A Ga atom (bonded to 4 O; 3.76 Å from the defect) at an O vacancy holding one H (charge -1; as H on metal; the missing O was bonded to 2 Ga and 1 Zn; nearest metals Ga at 1.6 Å, Zn at 1.8 Å, Ga at 3.1 Å, Zn at 3.4 Å and Ga at 3.5 Å) in amorphous Ga-Zn mixed oxide with a molar Ga-to-Zn ratio of 2:1 was studied in r2SCAN (remark: such values missed their lab check; a learned potential made the glass; metals trap two of the electrons), where its quadrupole coupling C_Q of ⁷¹Ga equals -7.6 MHz and its field-gradient asymmetry η equals 0.23.
Within r2SCAN, a Ga atom (bonded to 5 O; to 4 O without the defect; 2.84 Å from the defect) at interstitial H (charge -1; as a hydroxyl; nearest metals In at 2.6 Å, In at 2.6 Å, Ga at 2.7 Å, Ga at 2.8 Å and Ga at 3.0 Å) in amorphous In-Ga-Zn-O (In:Ga:Zn = 1:2:1) (remark: such values missed their lab check; a learned potential made the glass; metals trap two of the electrons, and in HSE06 such forms are almost never as stable as charge +1; includes a lasting rearrangement of the glass; the sign means little, as η is near 1) is found to have a quadrupole coupling C_Q of ⁷¹Ga of -24.4 MHz and a field-gradient asymmetry η of 0.98.
A Ga atom (bonded to 5 O at 1.86 to 1.97 Å) in glassy Ga2O3 (non-defective cell, melt-quench realization 8) was studied in r2SCAN with semicore states (remark: such values missed their lab check; a learned potential made the glass), where its quadrupole coupling C_Q of ⁷¹Ga equals -19.7 MHz.
A Ga atom (bonded to 4 O at 1.81 to 1.88 Å) (the higher in coupling of 2 such) in amorphous In-Ga mixed oxide with a molar In-to-Ga ratio of 1:5 (non-defective cell, melt-quench realization 8) was studied in r2SCAN with semicore states (remark: such values missed their lab check; a learned potential made the glass), where its quadrupole coupling C_Q of ⁷¹Ga equals 18.8 MHz.
Within r2SCAN with semicore states, a Ga atom (bonded to 4 O at 1.81 to 1.92 Å) (the 2nd highest in coupling of 6 such) in amorphous Ga-Zn mixed oxide with a molar Ga-to-Zn ratio of 1:1 (non-defective cell, melt-quench realization 3) (remark: such values missed their lab check; a learned potential made the glass) is found to have a quadrupole coupling C_Q of ⁷¹Ga of 15.1 MHz.
A Ga atom (bonded to 5 O; 3.46 Å from the defect) at an O vacancy holding two H (charge +2; as one H on metal and a hydroxyl; the missing O was bonded to 2 In and 1 Ga; nearest metals Ga at 1.9 Å, In at 2.3 Å, In at 2.4 Å, In at 3.4 Å and Ga at 3.5 Å) in amorphous In-Ga mixed oxide with a molar In-to-Ga ratio of 1:2 was studied in r2SCAN (remark: such values missed their lab check; a learned potential made the glass; includes a lasting rearrangement of the glass), where its quadrupole coupling C_Q of ⁷¹Ga equals 14.7 MHz and its field-gradient asymmetry η equals 0.44.
A Ga atom (bonded to 4 O at 1.82 to 1.88 Å) (the highest in coupling of 3 such) in amorphous In-Ga-Zn-O (In:Ga:Zn = 1:4:1) (non-defective cell, melt-quench realization 6) was studied in r2SCAN with semicore states (remark: such values missed their lab check; a learned potential made the glass), where its quadrupole coupling C_Q of ⁷¹Ga equals 33.9 MHz.
Within r2SCAN, a Ga atom (bonded to 4 O; 3.24 Å from the defect) at interstitial H (charge -1; as H on metal; nearest metals Ga at 1.6 Å, Zn at 1.9 Å, Ga at 3.0 Å, Ga at 3.2 Å and Ga at 3.2 Å) in amorphous Ga-Zn mixed oxide with a molar Ga-to-Zn ratio of 5:1 (remark: such values missed their lab check; a learned potential made the glass; usually not the lowest form at this charge) is found to have a quadrupole coupling C_Q of ⁷¹Ga of 11.9 MHz and a field-gradient asymmetry η of 0.51.
A Ga atom (bonded to 4 O; 2.34 Å from the defect) at an O vacancy holding two H (charge +2; as one H on metal and a hydroxyl; the missing O was bonded to 3 In and 1 Ga; nearest metals In at 2.0 Å, In at 2.2 Å, Ga at 2.4 Å, In at 2.8 Å and In at 3.8 Å) in amorphous In-Ga mixed oxide with a molar In-to-Ga ratio of 1:1 was studied in r2SCAN (remark: such values missed their lab check; a learned potential made the glass), where its quadrupole coupling C_Q of ⁷¹Ga equals -20.6 MHz and its field-gradient asymmetry η equals 0.35.
A Ga atom (bonded to 5 O at 1.87 to 2.02 Å) in amorphous In-Ga-Zn-O (In:Ga:Zn = 1:3:2) (non-defective cell, melt-quench realization 8) was studied in LAK on r2SCAN geometries (remark: such values missed their lab check; a learned potential made the glass), where its quadrupole coupling C_Q of ⁷¹Ga equals 9.6 MHz.
Within LAK on r2SCAN geometries, a Ga atom (bonded to 5 O; to 4 O without the defect; 2.50 Å from the defect) at interstitial H (charge +1; as a hydroxyl; nearest metals Ga at 2.3 Å, Ga at 2.5 Å, Ga at 2.5 Å, Ga at 2.9 Å and Zn at 3.0 Å) in amorphous In-Ga-Zn-O (In:Ga:Zn = 2:3:1) (remark: such values missed their lab check; a learned potential made the glass; includes a lasting rearrangement of the glass) is found to have a quadrupole coupling C_Q of ⁷¹Ga of -5.6 MHz.
Within LAK on r2SCAN geometries, a Ga atom (bonded to 5 O; to 4 O without the defect; 3.37 Å from the defect) at interstitial H (charge -1; as H on metal; nearest metals Zn at 1.7 Å, Ga at 1.9 Å, Ga at 2.8 Å, In at 2.8 Å and Zn at 2.9 Å) in amorphous In-Ga-Zn oxide (In:Ga:Zn = 1:3:6) (remark: such values missed their lab check; a learned potential made the glass; usually not the lowest form at this charge) is found to have a quadrupole coupling C_Q of ⁷¹Ga of 19.2 MHz.